DFT results

## BiNaPo2 (R-3m, #166)
r²SCAN+rVV10 results
nearest neighbours (Bi–Po): 3.22 Å
nearest neighbours (Na–Po): 3.30 Å

## UMg2K3Se6 (C2/m, #12)
r²SCAN+rVV10 results
electron mass (along b): 5.0 m_e
electron mass (along a): 8.1 m_e
electron mass (normal to the ab plane): 18 m_e

## Ca2Pd3CuGa4 (P-4m2)
DFT-r2SCAN results
elastic constant (C11): 114 GPa
elastic constant (C12): 63.6 GPa
elastic constant (C13): 90.0 GPa
elastic constant (C33): 112 GPa
elastic constant (C44): 23.1 GPa
elastic constant (C66): 15.9 GPa

## Sc2Rh2Zn15 (R-3m)
DFT-r2SCAN results
nearest neighbours (Zn–Zn): 2.48 Å
nearest neighbours (Rh–Zn): 2.63 Å
nearest neighbours (Sc–Rh): 2.66 Å

## Fr2RbSbBr6 (Fm-3m)
r²SCAN+rVV10 results
band centre from the valence band top (filled shells, Br 4p): -1.85 eV

## WTlF6 (P-1, #2)
r²SCAN+U shifted to the HSE06 gap results
refractive index at long wavelengths: 1.71
electronic permittivity: 2.94
refractive index at 589 nm: 1.76
birefringence at long wavelengths: 0.034
birefringence at 589 nm: 0.044
onset of direct absorption at 1 per μm: 4.35 eV

## BaSr2Sc2O6 (I4/mmm)
r²SCAN shifted to the HSE06 gap results
refractive index at 589 nm (across c): 1.92
refractive index at 589 nm (along c): 1.98

## Ni2SrP3 (P21/c, #14)
r²SCAN shifted to the HSE06 gap results
calculated onset above band gap: 0.12 eV
onset of direct absorption at 10 per μm: 0.73 eV
direct absorption at 589 nm: 42 per μm
efficiency of an ideal solar cell 0.5 μm thick by direct absorption: 9.1 %

## LaPdCuSi2 (I-4m2)
DFT-r2SCAN results
plasma frequency: 5.42 eV
rms Fermi velocity: 7.47 ×10⁵ m/s
resistivity times mean free path: 12.7 ×10⁻¹⁶ Ω m²
lowest plasma frequency: 4.97 eV
highest plasma frequency: 6.24 eV
resistivity times mean free path along best axis: 9.51 ×10⁻¹⁶ Ω m²

## Rh3PaH (Pm-3m, #221)
DFT-r2SCAN results
electrons per atom (filled shells, H 1s): 1.0
band centre from the Fermi level (filled shells, H 1s): -7.88 eV

## TiMnTe4 (P2/m, #10)
r²SCAN+rVV10 results
quadrupole coupling size (Ti): 11.6 MHz
highest NQR line (Ti): 2.28 MHz

## VSe4I (C2/c, #15)
r²SCAN+rVV10 results
states at the Fermi level: 0.20 per eV per atom